{"compound": "Ta3AlC", "space_group": "Pm-3m", "method": "PET-OMAD-S (machine-learned potential)", "shear modulus (Hill average) [GPa]": 57.71, "Young's modulus (Hill average) [GPa]": 158.7, "elastic constant C11 [GPa]": 342.9, "elastic constant C12 [GPa]": 145.5, "elastic constant C44 [GPa]": 39.67, "Poisson's ratio (Hill average)": 0.375}